Formula, Symmetry, Functional, Conduction-band effective mass [m_0]
ordered CdSn₀.₅Si₀.₅P₂, "I4̄, no. 82", WC, 0.10